Crystal, Space group, Method, Result
Be2H8NaPu, #147, r2SCAN, "Re(ε) at 633 nm 3.8; optical dielectric constant (imaginary part, 633 nm) 0.64"
GaSn3Sr2, #8, r2SCAN, "CIELAB lightness L* 78; CIELAB a* (+ red, − green) 1; b* value -2; C* 2"
FeGaCm3S7, #173, r2SCAN, mean atomic volume 21.4 Å^3/atom
Na6OSI2, Fm-3m, r2SCAN, formation energy from the elements -1.38 eV atom⁻¹
MnSnTe4Tl2, #121, r²SCAN+rVV10, C11 40.8 GPa; C12 17.9 GPa; C13 17.4 GPa; C33 58.1 GPa; C44 15.8 GPa; C66 14.0 GPa
S2SeSr6Te3, #12, r²SCAN+rVV10, mean atomic volume 32.4 Å^3/atom
YIr3Zn2, P6/mmm, r2SCAN, 4d orbital population per Y atom (occupied states) 2.1; EF-referenced center of mass of the occupied Y 4d partial DOS -2.89 eV; 5d orbital population per Ir atom (occupied states) 8.2; EF-referenced center of mass of the occupied Ir 5d partial DOS -2.66 eV; 3d orbital population per Zn atom (occupied states) 9.9; EF-referenced center of mass of the occupied Zn 3d partial DOS -7.36 eV
AgGdPbSe3, #11, r²SCAN+rVV10, Gd-site μ_spin magnitude (incl. SOC) 6.96 μB
O6Rh2V, #150, r2SCAN, partial DOS of Rh 4d states at EF per eV and Rh atom 0.83; partial DOS of V 3d states at EF per eV and V atom 0.30; partial DOS of O 2p states at EF per eV and O atom 0.26
Ca2Cl9Cs3Sn, #164, r²SCAN+rVV10, Ca–Cl nearest-neighbor distance 2.68 angstrom; Sn–Cl nearest-neighbor distance 2.78 angstrom; Cs–Cl nearest-neighbor distance 3.83 angstrom
CoGeZr, #129, r2SCAN, plasma energy ħω_p 2.91 eV; RMS Fermi velocity 3.43 ×10⁵ m/s; ρλ 21.7 ×10⁻¹⁶ Ω m²; smallest principal plasma frequency 1.90 eV; maximum plasma energy ħω_p 3.30 eV; ρλ product along the best axis 17.3 ×10⁻¹⁶ Ω m²
BaCa2Sr9, #123, r2SCAN, ρλ along the worst axis 47.5 ×10⁻¹⁶ Ω m²; degree of spin polarization of the current 17 %